We ran phonons alone in PBEsol, at 300 K on Ti2CN (space group R-3m) and found that its mean free path of electrons at 300 K is 7.7 nm.